Crystal, Case, Functional, Remark, Result
bare Ir(111) slab, "reaction MoO2Cl2 → MoO2Cl* + Cl* at a full inhibitor layer of aniline (bound by aniline → aniline*; 1.3 per nm²), less one molecule per cell,, surface cell area 1.59 nm², p = 10 Pa", transition-state theory on optB88-vdW//r2SCAN+rVV10, not checked against measurements; an unconfirmed saddle; with estimated vibrations, "Arrhenius Ea of the reaction from the adsorbed state at 400 °C 0.53 eV; log10 of the forward rate constant from the adsorbed state (s⁻¹) at 400 °C 9.2; log10 of the back-reaction rate constant in s⁻¹ at 400 °C 7.9; log10 of the forward rate per site in s⁻¹ at 400 °C, ignoring the reverse reaction 4.2"
"amorphous MoO3 with an OH density of 4.1 nm⁻², as a model of native Mo oxide", "dicarbonyl(methylcyclopentadienyl)(nitrosyl)molybdenum adsorbed, A = 1.46 nm² per cell", r2SCAN+rVV10, one patch of a glass that a learned potential made, "change in the surface-normal dipole moment per cell on adsorption, positive if its positive end is on the vacuum side 0.43 e Å; ΔE_ZPE of adsorption 0.03 eV; harmonic ΔS of adsorption at 250 °C and 1 bar -201 J/(mol K)"
bare Ru(0001) slab, "reaction Si(OH)(OtBu)3 → Si(OH)(OtBu)2* + OtBu* (Si(OH)(OtBu)3 = tris(tert-butoxy)(hydroxy)silane) at a full inhibitor layer of butanethiol (bound by BuSH → C4H9S* + ½ H2; 5.7 per nm²), surface cell area 1.57 nm², p = 10 Pa", transition-state theory on optB88-vdW//r2SCAN+rVV10, "not checked against measurements; a surface atom is drawn up, over an unknown barrier; from a constrained structure, not a true saddle; with estimated vibrations", log10 of the forward rate constant from the adsorbed state (s⁻¹) at 250 °C -55.9
amorphous-like RuO2 layer on Ru(0001) with 3.8 surface OH per nm² (modelling Ru's native oxide), "reaction O-H* + RuCp2 → O-Ru(C5H5)* + CpH (RuCp2 = bis(cyclopentadienyl)ruthenium), surface cell area 1.57 nm², p = 10 Pa", transition-state theory on r2SCAN+rVV10, this method missed its lab check on sticking probabilities; one patch of a glass that a learned potential made, "log10 of the net rate per site in s⁻¹ at 150 °C, ignoring competing reactions -5.7; log10 of the net rate per site in s⁻¹ at 250 °C, ignoring competing reactions -4.2; log10 of the net rate per site in s⁻¹ at 350 °C, ignoring competing reactions -3.4; log10 of the net rate per site in s⁻¹ at 450 °C, ignoring competing reactions -2.9"
amorphous SiO2 surface with an OH density of 4.1 nm⁻², "reaction O-H* + MoO2Cl2 → O-MoO2Cl* + HCl at a full inhibitor layer of (dimethylamino)dimethyl(octyl)silane (bound by SiMe2(nOct)(NMe2) + H* → SiC10H23* + C2H7N; 2.8 per nm²), less one molecule per cell,, surface cell area 1.45 nm², p = 10 Pa", transition-state theory on r2SCAN+rVV10, not checked against measurements; one patch of a glass that a learned potential made; the reference layer relaxed to a lower form; the slab has a lower form; with estimated vibrations, "log10 of the net rate per site in s⁻¹ at 250 °C, ignoring competing reactions -3.6; log10 of the net rate per site in s⁻¹ at 400 °C, ignoring competing reactions -3.1; log10 of the net rate per site in s⁻¹ at 550 °C, ignoring competing reactions -2.7"
bare W(110) slab, "reaction [C2H6N]* + AlMe3 → Me* + [C2H6N]AlMe2 (AlMe3 = trimethylaluminium) at a full inhibitor layer of bis(dimethylamino)dimethylsilane (bound by SiMe2(NMe2)2 → SiC4H12N* + C2H6N*; 1.3 per nm²), surface cell area 1.48 nm², p = 10 Pa", transition-state theory on r2SCAN+rVV10, "not checked against measurements; from a constrained structure, not a true saddle; the top may be a constrained point on the way into the layer; with estimated vibrations", Arrhenius Ea of the reaction from the adsorbed state at 250 °C 0.33 eV; log10 of the prefactor of the reaction from the adsorbed state in s⁻¹ at 250 °C 9.7; log10 of the forward rate constant from the adsorbed state (s⁻¹) at 250 °C 6.6; log10 of the reaction probability per surface collision at 250 °C -5.0
TiN(111) + 1 ML O (next-layer N sites) + 1/3 ML H (on O), "reaction Ru(C6H6)(chd) → C12H13Ru* + H* (by C-H scission; Ru(C6H6)(chd) = (benzene)(1,3-cyclohexadiene)ruthenium), A = 0.93 nm² per cell", optB88-vdW//r2SCAN+rVV10, not checked against measurements; other bonds change too, reaction energy from the separated reactants to the adsorbed products 0.91 eV
amorphous Al2O3 surface with an OH density of 7.2 nm⁻², "(cyclopentadienyl)indium adsorbed on a full inhibitor layer of aniline (bound by aniline + OH* → C6H6N* + H2O; 4.5 per nm²), less one molecule per cell,, A = 1.11 nm² per cell", ωB97M-V//r2SCAN+rVV10, not checked against measurements; one patch of a glass that a learned potential made; the slab has a lower form, energy change on adsorption of the intact molecule (negative if bound) -0.49 eV
bare Rh(111), "reaction Ru(EtCp)2 → C14H17Ru* + H* (by C-H scission; Ru(EtCp)2 = bis(ethylcyclopentadienyl)ruthenium) at a full inhibitor layer of aniline (bound by aniline → C6H6N* + ½ H2; 3.0 per nm²), less one molecule per cell,, 0.99 nm² cell", r2SCAN+rVV10, not checked against measurements; r2SCAN+rVV10's magnetism here may be an artefact, "ΔE‡ relative to the separated reactants -0.77 eV; surface reaction barrier starting from the adsorbed state 0.40 eV; ETS(inhibited) − ETS(uninhibited), each at its best site 1.09 eV; reaction energy from the separated reactants to the adsorbed products -1.36 eV"
amorphous HfO2 surface with an OH density of 6.7 nm⁻², "reaction C8H11O2Si* + H* → C6H6 + C2H6O2Si* at a full inhibitor layer of trimethoxy(phenyl)silane (bound by SiPh(OMe)3 + H* → SiC8H11O2* + CH4O; 2.5 per nm²), A = 1.19 nm² per cell", transition-state theory on rev-vdW-DF2//r2SCAN+rVV10, r2SCAN+rVV10 missed its lab check on layers' densities and losses; one patch of a glass that a learned potential made; other bonds change too; the loss may only thin the layer; with estimated vibrations, "log10 of the net rate per site in s⁻¹ at 150 °C, ignoring competing reactions -7.2; log10 of the net rate per site in s⁻¹ at 250 °C, ignoring competing reactions -3.4; log10 of the net rate per site in s⁻¹ at 350 °C, ignoring competing reactions -0.7; log10 of the net rate per site in s⁻¹ at 450 °C, ignoring competing reactions 1.2"
bare Mo(110) slab, "MoOF4 adsorbed on a full inhibitor layer of acetic acid (bound by AcOH → C2H3O* + O* + ½ H2; 3.9 per nm²), A = 1.54 nm² per cell", transition-state theory on rev-vdW-DF2//r2SCAN+rVV10, not checked against measurements; with estimated vibrations, Arrhenius activation energy of molecular desorption at 400 °C 1.25 eV; log10(k_des/s⁻¹) for molecular desorption at 250 °C 5.1; log10(k_des/s⁻¹) for molecular desorption at 400 °C 7.9; log10(k_des/s⁻¹) for molecular desorption at 550 °C 9.5
"AlN(0001), with NH2 on three in four of the top Al atoms and NH3 on the rest, carrying the product of N-H* + RuCp2 → N-Ru(C5H5)* + CpH", "reaction Ru(C5H5)* + H2 → RuH* + CpH, A = 1.00 nm² per cell", r2SCAN+rVV10, not checked against measurements; the polar slab has an unscreened field; the reference surface relaxed to a lower form, reaction energy from the separated reactants to the adsorbed products 0.96 eV
NiAl(110) (clean surface), "reaction Hf(MeCp)2Me(OMe) → C14H19HfO* + H* (by C-H scission; Hf(MeCp)2Me(OMe) = methoxo(methyl)bis(methylcyclopentadienyl)hafnium), A = 0.92 nm² per cell", r2SCAN+rVV10, this method missed its lab check on barriers, surface reaction barrier starting from the adsorbed state 0.95 eV; ΔE‡ relative to the separated reactants -0.22 eV
bare Cu(111), "HfCl4 adsorbed on a full inhibitor layer of 1-hexene (bound by BuCHCH2 → C6H11* + ½ H2; 2.7 per nm²), 1.48 nm² cell", optB88-vdW//r2SCAN+rVV10, not checked against measurements, energy change on adsorption of the intact molecule (negative if bound) -0.74 eV
amorphous Ta2O5 surface with an OH density of 4.7 nm⁻², "reaction Ru(cymene)(chd) → Ru(cymene)* + chd (Ru(cymene)(chd) = (1,3-cyclohexadiene)(p-cymene)ruthenium), A = 1.27 nm² per cell", rev-vdW-DF2//r2SCAN+rVV10, not checked against measurements; one patch of a glass that a learned potential made; the slab has a lower form, "reaction energy from the separated reactants to the adsorbed products 1.13 eV; reaction energy including product desorption, relative to the separated reactants 1.83 eV; product desorption energy 0.70 eV"
"Si0.5Ge0.5(100) surface with each dimer's Si bearing OH and its Ge bearing H, on alternate sides of the dimer row", "reaction O-H* + MoO2Cl2 → O-MoOCl2(OH)*, A = 1.22 nm² per cell", optB88-vdW//r2SCAN+rVV10, "r2SCAN+rVV10 missed its lab check on barriers; a lower, reacted state exists; one random arrangement of the alloy", surface reaction barrier starting from the adsorbed state 0.87 eV
(0001) surface of β-Si3N4 bearing 6.0 Si-H bonds and 6.0 NH groups per square nanometer, "reaction N-H* + Ru(EtCp)2 → N-Ru(EtCp)* + EtCpH (Ru(EtCp)2 = bis(ethylcyclopentadienyl)ruthenium), surface cell area 1.50 nm², p = 10 Pa", transition-state theory on ωB97M-V//r2SCAN+rVV10, r2SCAN+rVV10 missed its lab check on sticking probabilities; with estimated vibrations, log10 of the forward rate constant from the adsorbed state (s⁻¹) at 250 °C -20.7
"bare WC(0001), W termination", "reaction [C4H12NSi]* + Hf(NMe2)4 → NMe2* + [C4H12NSi]Hf(NMe2)3* (Hf(NMe2)4 = tetrakis(dimethylamido)hafnium) at a full inhibitor layer of (dimethylamino)trimethylsilane (bound by SiMe3(NMe2) → SiC4H12N* + CH3*; 1.1 per nm²), surface cell area 0.88 nm², p = 10 Pa", transition-state theory on optB88-vdW//r2SCAN+rVV10, "not checked against measurements; from a constrained structure, not a true saddle; the final products' energy is unknown; with estimated vibrations", "log10 of the net rate per site in s⁻¹ at 150 °C, ignoring competing reactions -34.9; log10 of the net rate per site in s⁻¹ at 250 °C, ignoring competing reactions -29.6; log10 of the net rate per site in s⁻¹ at 350 °C, ignoring competing reactions -25.9"
OH-terminated a-WO3 (4.1 OH/nm²) as a model for tungsten native oxide, "reaction O-H* + Ru(EtCp)(dmpd) → O-Ru(dmpd)* + EtCpH (Ru(EtCp)(dmpd) = (2,4-dimethylpentadienyl)(ethylcyclopentadienyl)ruthenium), A = 1.46 nm² per cell", r2SCAN+rVV10, not checked against measurements; one patch of a glass that a learned potential made, "reaction energy from the separated reactants to the adsorbed products -0.55 eV; reaction energy including product desorption, relative to the separated reactants 0.25 eV; product desorption energy 0.80 eV"
"hydroxylated monoclinic ZrO2(-111), with 4.5 bridging OH per nm², carrying the product of O-H* + MoO2(acac)2 → O-MoO2(acac)* + Hacac", "reaction MoO2(acac)* + H2 → (MoO2(acac)·H2)* (with its H-H bond parted), A = 1.33 nm² per cell", r2SCAN+rVV10, not checked against measurements; its electronic state is in doubt, reaction energy from the separated reactants to the adsorbed products 0.01 eV
"native cobalt oxide, modelled as wurtzite CoO(0001) with 5.7 bridging OH/nm²", "reaction O-H* + Mo(PhEt)2 → O-Mo(PhEt)(PhEt·H)* (Mo(PhEt)2 = bis(ethylbenzene)molybdenum), A = 1.40 nm² per cell", r2SCAN+rVV10, not checked against measurements, reaction energy from the separated reactants to the adsorbed products -0.12 eV
"clean TiN(100) versus NH2/NH-terminated amorphous Si3N4 (4.3 and 4.3 nm⁻², respectively)", "initial uptake of trihydrido(trimethylamine)aluminium with no inhibitor, precursor pressure at the surface 10 Pa", transition-state theory on rev-vdW-DF2//r2SCAN+rVV10 (no better than guessing on published processes), "this method missed its lab check on sticking probabilities; first steps on ideal surfaces, not a film's selectivity; one patch of a glass that a learned potential made; the slab has a lower form; this approach missed its lab check on selectivity; uptake on TiN(100) may be too high", "decades of uptake selectivity, TiN(100) over Si3N4, at 150 °C 0.0; decades of uptake selectivity, TiN(100) over Si3N4, at 250 °C -0.1"
(0001)-oriented hexagonal La2O3 with a hydroxyl-terminated surface carrying 10.0 OH sites per nm², "reaction O-H* + Ru(EtCp)2 → O-Ru(EtCp)* + EtCpH (Ru(EtCp)2 = bis(ethylcyclopentadienyl)ruthenium), surface cell area 1.20 nm², p = 10 Pa", transition-state theory on r2SCAN+rVV10, "this method missed its lab check on sticking probabilities; the slab has a lower form; the surface has many forms, and lower ones may exist", "log10 of the net rate per site in s⁻¹ at 150 °C, ignoring competing reactions -16.6; log10 of the net rate per site in s⁻¹ at 250 °C, ignoring competing reactions -13.7; log10 of the net rate per site in s⁻¹ at 350 °C, ignoring competing reactions -11.7; log10 of the net rate per site in s⁻¹ at 450 °C, ignoring competing reactions -10.3"
dimerized Si(100) (2×1) with one Si-H bond on every dimer atom vs. a-SiO2 with [OH] = 4.1 nm⁻², "initial uptake of bis(2,4-dimethylpentadienyl)ruthenium with no inhibitor, precursor pressure at the surface 10 Pa", transition-state theory on HSE06-D3(BJ)//r2SCAN+rVV10 (no better than guessing on published processes), "r2SCAN+rVV10 missed its lab check on sticking probabilities; first steps on ideal surfaces, not a film's selectivity; one patch of a glass that a learned potential made; the slab has a lower form; this approach missed its lab check on selectivity; uptake on H-terminated Si may be too low; uptake on SiO2 is rough", log10 of the ratio of the uptake rate on H-terminated Si to that on SiO2 at 250 °C -3.2; log10 of the ratio of the uptake rate on H-terminated Si to that on SiO2 at 350 °C -2.5